Computed values

## V4CrFe3O16 (No. 5)
r2SCAN+U results
volume per atom: 12.0 Å^3/atom

## In4La3Ge(3 1 0) surface (No. 140)
r2SCAN+rVV10 results
work function Φ: 3.55 eV

## LuYO2(O2) (Cm)
Boltzmann equation in r2SCAN results
proportion of κ_L due to wave-like phonon tunnelling at room temperature (Boltzmann equation, r2SCAN): 1.01 %
κ_L,max/κ_L,min at room temperature (r2SCAN, BTE): 1.43
lowest directional κ_L at room temperature (r2SCAN): 12.52 W/m·K
mean relative spectral width of the phonon modes at room temperature from Boltzmann transport theory at the r²SCAN level: 1.21 %
directionally averaged lattice thermal conductivity κ_L at room temperature from the r2SCAN phonon BTE: 15.72 W/m·K

## BiInTi6 (No. 200)
DFT-PBEsol results
ρ: 7.17 g/cm^3
energy relative to competing phases: 11 meV atom⁻¹
electronic density of states at the Fermi level N(E_F): 1.72 per eV per atom

## Nb7BaO9 (No. 123), gap: HSE06
r2SCAN, with independent particles results
thickness for OD 3 at 193 nm: 73 nm
thin-film refractive index (n) at λ = 193 nm: 1.70
193 nm k value of the film: 1.48

## HfTe4Cl6(1 0 -1) surface (No. 2)
r2SCAN+rVV10 results
surface energy γ: 0.22 J/m2

## TaSb3O8 (No. 7)
DFT-HSE06 results
lattice contribution to the a-axis thermal conductivity at room temperature (HSE06 + BTE): 2.66 W/m·K
κ_lat along the b axis at room temperature from the phonon Boltzmann equation in HSE06: 4.11 W/m·K
c-axis κ_l at room temperature obtained by solving the BTE at the HSE06 level: 3.20 W/m·K
mean free path above which phonons carry half of the heat at room temperature (Boltzmann transport, HSE06): 13.5 nm
average lattice thermal conductivity without isotope scattering at room temperature from the Boltzmann transport equation using HSE06: 3.36 W/m·K
4-phonon scattering normalised by total scattering for heat-transporting modes at room temperature (phonon Boltzmann equation, HSE06 hybrid DFT): 10.9 %

## CoZn2SiO5 (No. 12)
r2SCAN+U results
largest atomic magnetic moment: 2.61 μ_B
J_s: 0.00 T
energy advantage of parallel spin alignment over the best alternative arrangement: -1.7 meV per magnetic atom

## Ga2Mg4Ca (No. 136)
DFT-r2SCAN results
ρ: 2.92 g/cm^3
energy relative to competing phases: 16 meV atom⁻¹
cohesive energy: 2.33 eV/atom
electronic density of states at the Fermi level N(E_F): 0.44 per eV per atom

## Cd2ZnO3 (Imm2)
HSE06 with spin-orbit coupling where it matters, over all directions results
m_e*: 0.19 m_e

## NiBi2O6 (No. 149)
r2SCAN+U results
remark: without LO-TO splitting
maximum zone-center phonon frequency (no LO-TO splitting): 591 cm-1

## SnNi5As2 (No. 63)
DFT-r2SCAN results
magnetic moment: 0.00 μ_B/atom